MgZr4C3 (R-3m), (01-12) surface, ending in Zr over C, Zr and MgC by DFT (r2SCAN) → average surface stress (f<sub>xx</sub> + f<sub>yy</sub>)/2 (positive in tension) 1.0 N/m
NdRh2Si2 (I4/mmm), (001) surface plane, top layer half a layer of Nd, then Si by DFT (r2SCAN) → average surface stress (f<sub>xx</sub> + f<sub>yy</sub>)/2 (positive in tension) 0.9 N/m
triclinic C<sub>20</sub>H<sub>32</sub>CdN<sub>4</sub>O<sub>6</sub>S<sub>2</sub> (P-1), (101) face, top layer O (out of OH<sub>2</sub>S), then H, H (out of CH<sub>3</sub>), CH<sub>2</sub> (out of CH<sub>3</sub>), H<sub>2</sub>S (out of OH<sub>2</sub>S) and N by r2SCAN+rVV10 → average surface stress (f<sub>xx</sub> + f<sub>yy</sub>)/2 (positive in tension) 0.2 N/m
orthorhombic Ni<sub>4</sub>Sn<sub>3</sub>Sb (Pmm2), (010) face, top layer half a layer of SnSb, then 2 Ni by DFT (r2SCAN) → average surface stress (f<sub>xx</sub> + f<sub>yy</sub>)/2 (positive in tension) 0.4 N/m
pyrochlore iridate Y<sub>2</sub>Ir<sub>2</sub>O<sub>7</sub>, (100) face, top layer half a layer of Y<sub>2</sub>Ir<sub>2</sub>, then O by DFT (r2SCAN) → average surface stress (f<sub>xx</sub> + f<sub>yy</sub>)/2 (positive in tension) -2.5 N/m
orthorhombic dicalcium cuprate (Immm), (101) face, top layer Ca, then O by DFT (r2SCAN) → average surface stress (f<sub>xx</sub> + f<sub>yy</sub>)/2 (positive in tension) -0.8 N/m
trigonal Ca<sub>3</sub>Cu<sub>2</sub>Zn<sub>2</sub>As<sub>4</sub> (P-3m1), (0001) face, top layer Zn, then As by DFT (r2SCAN) → average surface stress (f<sub>xx</sub> + f<sub>yy</sub>)/2 (positive in tension) 0.6 N/m
Rb2HgSnTe4 (I-42m), (100) surface, ending in 2 Te over Rb2HgSn by r2SCAN+rVV10 → average surface stress (f<sub>xx</sub> + f<sub>yy</sub>)/2 (positive in tension) 0.1 N/m